First-principles data

Compound & Case & Functional & Remark & Result \\
\hline
hydroxylated monoclinic HfO2(-111), with 2.3 terminal OH and 2.3 bridging OH per nm² & surface Hf atom (bonded to 6 O and H; 1.6 Å below the adsorbate-free surface's top heavy atom) beside the adsorbed product of the step O-Hf(NEtMe)3* → O-HfH(NEtMe)2* + MeN=CHMe (earlier: Hf(NEtMe)4 binds at O-H and loses NEtMe as HNEtMe), coverage 0.76 per nm² & r2SCAN ΔSCF on r2SCAN+rVV10 geometries & its lab check passed, but had no case like this; the product may have lower forms; less sure for a transition metal in a compound & Hf 4f7/2 binding energy shift relative to the substrate peak -0.04 eV; initial-state term of ΔE$_B$(Hf 4f7/2) relative to the substrate line -0.07 eV; screening component of the substrate-referenced hafnium 4f7/2 binding-energy shift 0.03 eV \\
(101) face of alpha-cristobalite SiO$_2$ carrying 4.9 hydroxyls per square nanometre as single silanols & Hf atom (in Cl3H2HfO3Sn; bonded to 2 O and 3 Cl) of the adsorbed product of the step Sn-O-H* + HfCl4 → Sn-O-HfCl3* + HCl (earlier: SnCl4 binds at O-H and loses Cl as HCl, then H2O replaces the grafted group's Cl with OH, releasing HCl (three times)), adsorbed at an areal density of 0.61/nm² & PBEsol ΔSCF on r2SCAN+rVV10 geometries & not checked against measurements; the product may have lower forms; less sure for a transition metal in a compound & Hf 4f7/2 BE shift from Hf with 4 bonded Cl neighbors in HfCl$_4$ vapor -1.19 eV \\